DFT results

ZrFeRhGa (F-43m) by BLYP -> elastic constant C44 67.14 GPa, Poisson's ratio (Hill average) 0.312, longitudinal speed of sound in a polycrystal 5.385 km/s, transverse speed of sound in a polycrystal 2.817 km/s, elastic Debye temperature 375.9 K